DFT results

When the reaction 1/2 F2(g) → F(surface) on clean GaAs(110) surface after uptake of 11.8 F atoms/nm² (1.35 nm² cell) is calculated with RPBE//r²SCAN+rVV10 (remark: r2SCAN+rVV10 missed its lab check on metals; a rebuilt layer, which a real surface needn't reach), the average ΔE of reaction over the coverage range from zero to the present coverage is -3.04 eV and the mean energy of reaction for raising the coverage from 8.9 per nm² to this value is -2.97 eV.
When an O atom (bonded to 3 In; 2.89 Å from the defect) at interstitial H (charge -1; as H on metal; nearest metals In at 1.7 Å, In at 2.7 Å, In at 2.9 Å, In at 3.3 Å and In at 3.4 Å) in amorphous In-Ga-O with In:Ga = 2:1 is calculated with r²SCAN (remark: not checked against measurements; a learned potential made the glass; usually not the lowest form at this charge; includes a lasting rearrangement of the glass; without the cell's charged background, about 0.2 eV higher per unit of positive charge; with the core hole its sign may differ), the O 1s XPS binding energy shift (initial-state approximation) referenced to the mean of all O sites in the defect-free film is -0.22 eV and the defect-induced initial-state shift in the O 1s binding energy of the same atom is -0.15 eV.
We ran r²SCAN on polar orthorhombic ZrO2 (Pca2₁) with N on 3.12% of anion sites, charge-compensated by vacancies on 1.56% of O sites ((111) film at 0% biaxial strain, Zr32O61N2 cell, uniform polarization reversal with oxygen crossing the cation planes, through Pbcm) (remark: the same calculation in r2SCAN+rVV10 missed its lab check; real films switch at far lower fields) and found that its homogeneous-switching coercive field from the path's steepest slope, forward is 15.9 MV/cm and its Ec,int from the path's maximum slope, backward direction is 15.0 MV/cm.
We ran BEEF-vdW on rev-vdW-DF2 geometries on an ordered monolayer of the amine C10H6F17N (R-NH2 → RNH2*, R = 1H,1H,2H,2H-perfluorodecyl) on uncoated wurtzite-phase ZnO (10-10) (1.99 molecules per nm², 1 per cell) (remark: not checked against measurements) and found that its per-molecule reaction energy ΔEr (from the uncoated surface and gaseous reactant, ΔEr < 0 favorable) is -2.02 eV.
When GaN(0001) with a 3/4 ratio of F to top-layer Ga, after replacement of 1.9 N per nm² with 3 F per N (1.05 nm² cell) is calculated with r²SCAN+rVV10 (remark: the polar slab has an unscreened field), the total number of ruptured back bonds in the cell is 0.
We ran HSE06 on r²SCAN geometries on an O atom (bonded to 4 Zn at 1.90 to 2.27 Å) in amorphous In-Ga-Zn oxide (In:Ga:Zn = 1:1:4) (defect-free, quenched sample 5) (remark: such values missed their lab check; a learned potential made the glass) and found that its ¹⁷O QCC (C_Q) is -2.17 MHz.
When the etch step NF3(g) → F (on 1 Ga) + NF2 (on 1 P) (NF3 breaking its N-F bond) on clean GaP(110) slab (1.25 nm² cell) is calculated with transition-state theory on r²SCAN+rVV10 (remark: not checked against measurements), the log10 of the reaction rate per free site (s⁻¹) from the gas at 1 Torr and 25 °C is 3.8, the log10 of the reaction rate per free site (s⁻¹) from the gas at 1 Torr and 250 °C is 3.2, the log10 of the reaction rate per free site (s⁻¹) from the gas at 1 Torr and 600 °C is 3.1, the log10 of the rate constant (s⁻¹) from the adsorbed state at 25 °C is 10.8, the log10 of the rate constant (s⁻¹) from the adsorbed state at 250 °C is 11.5 and the log10 of the rate constant (s⁻¹) from the adsorbed state at 600 °C is 12.0.
We ran LDA on a bilayer of WSiGeN4 (N-Ge-N-W-N-Si-N from the bottom) on MoSi2N4 in AbBcBbA CbBaBbC stacking (sites lettered from the bottom, anions in capitals, strained to a common lattice) (remark: not checked against measurements) and found that its absolute VBM position (referenced to the vacuum above) is -4.930 eV and its conduction band minimum relative to the top vacuum level is -3.406 eV.
We ran LDA on wurtzite-type Al0.67Sc0.33N with zinc substituted on 4.17% and silicon on 4.17% of the cation sites (stress-free, one quasi-random Al28Sc16Si2Zn2N48 cell, uniform polarization reversal through the layered hexagonal structure) (remark: the same calculation in r2SCAN+rVV10 missed its lab check; real films switch at far lower fields) and found that its homogeneous-switching coercive field from the path's steepest slope, forward is 8.1 MV/cm and its Ec,int from the path's maximum slope, backward direction is 8.1 MV/cm.
When Hf_{Al}–Zr_{Al} in sapphire (aluminium oxide) (charge -2, atom: Zr with 6 O at 2.13 to 2.26 Å, 1 Hf at 2.52 Å and 1 Al at 2.70 Å, part of the defect) is calculated with HSE06 ΔSCF on r²SCAN geometries (remark: such values missed their lab check, which had only other elements), the Zr 3d BE shift referenced to the zirconium-on-aluminum defect with charge +1 is -6.82 eV.
We ran harmonic transition-state theory on r²SCAN+rVV10//rev-vdW-DF2 on the reaction CF* → C* + F* on Ru(0001) precovered with 5.9 N per nm² (1.02 nm² cell) (remark: the same calculation in rev-vdW-DF2 missed its lab check on clean surfaces' barriers) and found that its decadic logarithm of the forward rate coefficient in s⁻¹ at 200 °C is -3.6, its decadic logarithm of the forward rate coefficient in s⁻¹ at 300 °C is -0.7, its decadic logarithm of the forward rate coefficient in s⁻¹ at 400 °C is 1.3 and its log10 kb (s⁻¹ per site, unit coverages) at 300 °C is 2.1.
When a substrate-free HfO2 film with a thickness of 6 cation layers, cut parallel to the (010) plane of the polar Pca21 crystal (polar axis c, with 2 × (O replaced by NH) on each face per 26 Å² cell) is calculated with HSE06 on r²SCAN+rVV10 geometries (remark: not checked against measurements; the bare film is only metastable; sensitive to the arrangement of H), the ΔIP vs. bare film (bulk VBM reference, mean of both surfaces) is -1.69 eV.
When hafnium grain-boundary diffusion along the CSL Σ5 (210)[001] symmetric tilt boundary in face-centred cubic iridium is calculated with r²SCAN (remark: this method missed its lab check), the E_seg relative to the most stable bulk Ir site (negative = bound) is -0.79 eV.
We ran LAK on r²SCAN geometries on a Zn atom (bonded to 4 O and 1 H; to 4 O without the defect; 2.17 Å from the defect) at an O vacancy with one H 2.4 Å away (charge -1; as H on metal; the missing O was bonded to 1 In and 2 Zn; the metals nearest to the vacant site are Zn at 1.5 Å, Zn at 1.6 Å, In at 2.4 Å, Zn at 2.8 Å and Zn at 2.9 Å) in amorphous In-Ga-Zn oxide (In:Ga:Zn = 5:1:6) (remark: such values missed their lab check; a learned potential made the glass; it may ionize in a larger cell; metals trap two of the electrons, and in HSE06 such forms are almost never as stable as charge +1) and found that its ⁶⁷Zn quadrupolar coupling constant C_Q is 20.3 MHz.
When the aqueous cleavage of the Si-N bond of SiCl(OH)2-NHSiH3 (a cluster model of nitride with leftover Cl) by OH⁻ with N(CH3)4⁺ (3 further explicit waters, etchant at 1 mol/L, its parts already together, associative path) is calculated with ωB97M-V/SMD//B3LYP-D4 (remark: this method missed its lab check; the change with temperature is unreliable; ωB97M-V's Si-N barriers are far below those from measured etch rates), the largest free energy barrier at 80 °C measured from the reactants or any preceding minimum is 73.5 kJ mol⁻¹ and the log₁₀(k_TST/s⁻¹) per bond (80 °C, [preassociated etchant] = 1 M) is 2.0.
When a Si atom (in SiH3; bonded to 3 H, and to Al of the surface) of the adsorbed product of the step SiH4 → SiH3* + H* on adsorbate-free Al(111) (coverage 0.91 per nm²) is calculated with r²SCAN on r²SCAN+rVV10 geometries (remark: the product may have lower forms), the Bader effective charge of silicon in the ground state is 1.43 e, the final-state partial charge on Si from Bader analysis, including the charge of the core hole is 0.80 e and the ΔN_Bader of the adsorbate (core-hole state minus ground state, overestimates charge transfer) is 0.58.
We ran PBEsol on Zn_5 on clean InP(110) (lowest form found, unreacted with the surface) (remark: the same calculation in r2SCAN+rVV10 missed its lab check; the flat form isn't level) and found that its E/atom above the bulk metal is 0.52 eV, its Eb = (E_slab + n E_atom − E_cluster/slab)/n is 1.07 eV and its fragmentation energy into adsorbed clusters of 3 and 2 atoms is 0.05 eV.
We ran rev-vdW-DF2 on an ordered monolayer of the carboxylic acid C13H23F3O2 (R-COOH → RCOO* + ½ H2, R = 12,12,12-trifluorododecyl) on bare Rh(111) substrate (3.22 molecules per nm², 1 per cell) and found that its number of gauche dihedrals in the tail chains is 0 per cell, its mean count of surface attachment bonds is 2 per molecule and its average O–Rh bond length (molecule–surface) is 2.08 Å.
When polar orthorhombic (Pca2_1) Hf0.5Zr0.5O2, Si on 3.12% of cation sites, uncompensated O vacancies on 3.12% of O sites (stress-free, one quasi-random Zr16Hf15SiO62 cell, uniform polarization reversal with oxygen crossing the cation planes, through Pbcm) is calculated with LDA (remark: not checked against measurements), the transition-state energy for polarization switching, relative to the initial polar state is 138.7 meV per formula unit, the E_reversed − E_initial (dopants fixed in place) is 29.4 meV per formula unit and the Ps along c (ΔP/2) is 68.3 μC/cm2.
We ran r²SCAN+rVV10 on rescaled rev-vdW-DF2 geometries on substitutional Pd at the Si site 3.3 Å below the Ni/Si-terminated NiSi(010) surface (axes b < a < c) (remark: the same calculation in rev-vdW-DF2 missed its lab check on pure metals) and found that its energy to replace one silicon atom with palladium using the elemental solids as reservoirs is 1.04 eV and its seg. energy (ref. like site at depth 5.0 Å, negative favors this site) is -0.53 eV.
We ran HSE06 ΔSCF on r²SCAN+rVV10 geometries on a surface Zr atom (bonded to 6 O, and to Cl of the adsorbate; 1.4 Å below the adsorbate-free surface's top heavy atom; one of 3 alike) beside intact adsorbed Si2Cl6 on bare monoclinic ZrO2(-111) (coverage 0.75 per nm²) (remark: its lab check passed, but had no case like this; its calibration, in a metal, may not carry over; at best metastable, as a reacted form is lower; less sure for a transition metal in a compound) and found that its Zr 3d5/2 core-level binding energy (CLBE, from the surface's pre-adsorption vacuum level, aligned to one measured peak) is 186.85 eV.
We ran harmonic transition-state theory on RPBE//rev-vdW-DF2 on the reaction NH3* + F* → NH2* + HF* on Al-terminated Ni2Al3(10-11) (remark: a lower minimum lies just before the saddle) and found that its common logarithm of the rate constant of the forward reaction in s⁻¹ per site, at 200 °C and unit coverages is -3.3, its common logarithm of the rate constant of the forward reaction in s⁻¹ per site, at 300 °C and unit coverages is -0.6 and its common logarithm of the rate constant of the forward reaction in s⁻¹ per site, at 400 °C and unit coverages is 1.3.
We ran r²SCAN on an O atom (bonded to 2 In and 2 Zn; 3.61 Å from the defect) at interstitial H (charge -1; as a hydroxyl; nearest metals Zn at 2.3 Å, In at 2.5 Å, Zn at 2.6 Å, In at 2.8 Å and In at 2.8 Å) in amorphous phase of In-Ga-Zn-O with 2:1:3 cation stoichiometry (remark: such values missed their lab check; a learned potential made the glass; it may ionize in a larger cell; metals trap two of the electrons, and in HSE06 such forms are almost never as stable as charge +1) and found that its ¹⁷O QCC (C_Q) is 2.46 MHz and its asymmetry ηQ of the quadrupole coupling tensor is 0.73.
We ran RPBE on cubic CuZn [No. 221] (in tension along [100], other stresses relaxed) (remark: so low a stress is rough, and there may be a later peak) and found that its true stress at 3.8% elongation is 0.45 GPa, its true stress at 5% elongation is 0.36 GPa and its true stress at 7.5% elongation is 0.25 GPa.
When initially bare Ni(111), after adsorbing 14.4 S per nm² (0.62 nm² cell) is calculated with r²SCAN+rVV10 (remark: a rebuilt layer, which a real surface needn't reach; from a provisional projection; its electronic state is in doubt), the mean S-Ni ICOHP for added S bonded to 4 Ni is -2.51 eV and the avg. S-Ni bond order from ICOBI, added S on 4 Ni is 0.39.
We ran r²SCAN on Na diffusion via vacancies in cubic TaC (tantalum monocarbide) [No. 225] (on Ta's site, paired with a vacancy of Ta) and found that its net atomic charge of Na from Bader analysis, lowest-energy state is 0.80 e, its m_Na, lowest-energy state is 0 μB, its defect relaxation volume in the ground state is -0.7 Å³ and its closest Na-C contact in the lowest-energy structure is 2.30 Å.
We ran HISS on an O vacancy plus H close to the interface between orthorhombic-phase Hf0.5Zr0.5O2(100) and amorphous SiO2 (3.0 Å into the orthorhombic Hf0.5Zr0.5O2 from interface 1) (remark: one site in one model; shallow levels aren't counted; the passivant doesn't stay bonded at the defect; a nearby site is lower; a lower state of another sort isn't counted; includes a wider rearrangement of the stack; its depth differs with its charge) and found that its preferred charge state with EF at the top of the valence band of orthorhombic Hf0.5Zr0.5O2 is 3 e and its most stable charge state for EF at the conduction band minimum of orthorhombic Hf0.5Zr0.5O2 is -1 e.
We ran r²SCAN+rVV10 on a Cl atom (in ClMoO2; bonded to Mo) of the adsorbed product of the step MoO2Cl2 → MoO2Cl* + Cl* on adsorbate-free Au(111) (coverage 0.86 per nm²) (remark: the real surface's full reconstruction is left out; the product may have lower forms) and found that its bonded Cl–Mo distance is 2.26 Å and its perpendicular height above the outermost heavy atom of the adsorbate-free substrate is 3.5 Å.
We ran PBEsol on sphalerite-structure AlN:(Sr,Si) with 4.17 at.% Sr and 4.17 at.% Si relative to all cations (stress-free, one quasi-random Al44Sr2Si2N48 cell) (remark: not checked against measurements) and found that its cell parameter a is 4.413 Å.
We ran ωB97X-D3(BJ) on the transition state of the gas-phase protolysis NbH3Cp2 + N2H4 → NbH3(NH2NH)Cp + CpH (singlet path) and found that its unsigned imaginary frequency νi is 1123 cm-1 and its total Hirshfeld charge of the reactant 1 fragment is -0.15 e.
We ran harmonic transition-state theory on rev-vdW-DF2 on *H2O + *O → 2 *OH over Ti5Si3(0001) (Si/Ti-terminated) (remark: this method missed its lab check on barriers; the program warned about an electronic state; the barrier may be too low, as DFT didn't follow the whole path) and found that its log10 kb (s⁻¹ per site, unit coverages) at 300 °C is 2.9.
When a ligand-exchange intermediate for Mo(CH3)2Cl2(g) + Al(CH3)3(g) → Mo(CH3)3Cl(g) + Al(CH3)2Cl(g) (triplet, with both the old and the new bonds) is calculated with r²SCAN-D4//ωB97X-D3(BJ) (remark: not checked against measurements), the enthalpy change from the free reactants at 298 K is -75.5 kJ mol⁻¹.